Simulation summary

We ran r2SCAN on Er3GaS6 (space group Cmc2_1) and found that its formation energy is -2.01 eV per atom.
We ran r2SCAN on the RhSnS(11-1) surface (space group P2_1/c) (remark: may be polar) and found that its surface energy is 1.14 J/m².